First-principles data

amorphous InGaZnO4 with 6.9 OH groups/nm², C atom (in C8H19N2Ta; bonded to 3 H and C; one of 5 alike) of the adsorbed product of the step O-H* + O-Ta(NtBu)(NEt2)2* → (O)2Ta(NtBu)(NEt2)* + HNEt2 (earlier: Ta(NtBu)(NEt2)3 binds at O-H and loses NEt2 as HNEt2), adsorbed at an areal density of 0.86/nm²; HSE06 ΔSCF on r²SCAN+rVV10 geometries (remark: its lab check passed, but had no case like this; one small patch, and a learned potential made the glass; the surface is metastable, as it has a lower form; the product may have lower forms); BE(C 1s) relative to E_vac of the surface prior to adsorption (single-line experimental calibration) 288.93 eV
amorphous Al2O3 bearing 7.2 fluorine atoms per square nanometer, C atom (bonded to 2 F and C; C-F 1.30 Å, C-C 1.33 Å) of intact adsorbed hexafluorobutadiene, adsorbed at an areal density of 0.90/nm²; PBEsol ΔSCF on r²SCAN+rVV10 geometries (remark: its lab check passed, but had no case like this; one small patch, and a learned potential made the glass; the surface is metastable, as it has a lower form); BE(C 1s) relative to E_vac of the surface prior to adsorption (single-line experimental calibration) 296.65 eV
bare Mo(110) slab, C atom (bonded to H and 2 C, and to Mo of the surface; C-C 1.49 Å, C-surface Mo 2.09 Å; one of 2 alike) of intact adsorbed Mo(C6H6)2, adsorbed at an areal density of 0.89/nm²; RPBE ΔSCF on r²SCAN+rVV10 geometries (remark: its lab check passed, but had no case like this; partly dissociated, with a bond stretched by over 18%); binding energy of the C 1s photoemission line (zero at the Fermi level, calibrated using one measured line) 283.84 eV
Ru(0001), with a quarter layer of O in hcp hollows (2×2), C atom (bonded to 2 H, C and P) of intact adsorbed BuPO3H2, coverage 0.57 per nm²; r²SCAN ΔSCF on r²SCAN+rVV10 geometries (remark: its lab check passed, but had no case like this); binding energy of the C 1s photoemission line (zero at the Fermi level, calibrated using one measured line) 285.09 eV
(-111)-oriented monoclinic HfO2 after surface hydroxylation (2.3 × 10¹⁴ terminal and 2.3 × 10¹⁴ bridging OH groups/cm²), C atom (in C6H15O3Ti; bonded to H, O and 2 C; one of 2 alike) of the adsorbed product of the step O-Ti(OiPr)3* + H2O → O-Ti(OH)(OiPr)2* + iPrOH (earlier: Ti(OiPr)4 binds at O-H and loses OiPr as iPrOH), adsorbed at an areal density of 0.76/nm²; PBEsol ΔSCF on r²SCAN+rVV10 geometries (remark: its lab check passed, but had no case like this; the product may have lower forms); BE(C 1s) relative to E_vac of the surface prior to adsorption (single-line experimental calibration) 291.29 eV
clean monoclinic ZrO2(-111) surface, C atom (bonded to 3 H and In; C-In 2.19 Å) of intact adsorbed InMe3, adsorbed at an areal density of 0.75/nm²; PBEsol ΔSCF on r²SCAN+rVV10 geometries (remark: its lab check passed, but had no case like this); BE(C 1s) relative to E_vac of the surface prior to adsorption (single-line experimental calibration) 288.60 eV
bare 4H-SiC(11-20), surface C atom (bonded to 3 Si, and to Ga of the adsorbate; level with the adsorbate-free surface's top heavy atom) beside reacted GaMe3 (split into C2H6Ga (on C) and CH3 (on Si)), adsorbed at an areal density of 0.93/nm²; r²SCAN ΔSCF on r²SCAN+rVV10 geometries (remark: its lab check passed, but had no case like this; other products may be lower); BE(C 1s) relative to E_vac of the surface prior to adsorption (single-line experimental calibration) 288.12 eV; C 1s CLS relative to the substrate component 0.31 eV; initial-state part of BE(C 1s) − BE(substrate C 1s) 0.34 eV; C 1s XPS shift due to final-state effects, measured from the substrate's own peak -0.03 eV
hydroxylated ZnO(10-10) surface of wurtzite with 3.0 terminal OH, 3.0 bridging OH and 3.0 H2O molecules per nm², C atom (in C2H5Zn; bonded to 2 H, C and Zn) of the adsorbed product of the step O-H* + ZnEt2 → O-ZnEt* + C2H6, adsorbed at an areal density of 0.75/nm²; HSE06 ΔSCF on r²SCAN+rVV10 geometries (remark: its lab check passed, but had no case like this; the product may have lower forms); BE(C 1s) relative to E_vac of the surface prior to adsorption (single-line experimental calibration) 288.53 eV